DFT results

We ran PW6B95-D3(BJ)//ωB97X-D3(BJ) on the gas-phase protolysis TaCl3I2 + HI → TaCl2I3 + HCl (remark: the same calculation in ωB97M-V missed its lab check on activation energies) and found that its singlet TS enthalpy relative to isolated reactants (T = 298 K) is 20.1 kJ/mol.

We ran PBE0-D3(BJ)//ωB97X-D3(BJ) on the protonolysis reaction NbHCl4(g) + H2(g) → NbH2Cl3(g) + HCl(g) (remark: the same calculation in ωB97M-V missed its lab check on activation energies; the saddle lies below the separated products) and found that its singlet TS enthalpy relative to isolated reactants (T = 298 K) is 116.3 kJ/mol.

We ran PW6B95-D3(BJ)//ωB97X-D3(BJ) on the protonolysis reaction WOCl4(g) + CH3CH2OH(g) → WO(CH3CH2O)Cl3(g) + HCl(g) (remark: the same calculation in ωB97M-V missed its lab check on activation energies) and found that its singlet TS enthalpy relative to isolated reactants (T = 298 K) is -5.5 kJ/mol.

We ran PBE0-D3(BJ)//ωB97X-D3(BJ) on the ligand-exchange pathway from GeH3CH3 + Al(CH3)3 to GeH2(CH3)2 + AlH(CH3)2 in the gas phase (remark: not checked against measurements) and found that its singlet TS enthalpy relative to isolated reactants (T = 298 K) is 89.7 kJ/mol.

We ran PW6B95-D3(BJ)//ωB97X-D3(BJ) on the protonolysis reaction TaBr4Cl(g) + HCl(g) → TaBr3Cl2(g) + HBr(g) (remark: the same calculation in ωB97M-V missed its lab check on activation energies) and found that its singlet TS enthalpy relative to isolated reactants (T = 298 K) is 12.0 kJ/mol.

We ran PW6B95-D3(BJ)//ωB97X-D3(BJ) on the bimolecular gas-phase O-transfer step from IrCl(CO)2 + N2O to IrOCl(CO)2 + N2 (remark: the same calculation in ωB97M-V missed its lab check on activation energies; strong spin-orbit coupling is left out; a far lower saddle may exist) and found that its transition-state enthalpy relative to the separated reactants at 298 K for the triplet pathway is 193.8 kJ/mol.

When the ligand-exchange pathway from TiF4 + In(CH3)3 to Ti(CH3)F3 + In(CH3)2F in the gas phase is calculated with PBE0-D3(BJ)//ωB97X-D3(BJ) (remark: not checked against measurements; the saddle lies below the separated products; a lower saddle may exist), the singlet TS enthalpy relative to isolated reactants (T = 298 K) is 4.2 kJ/mol.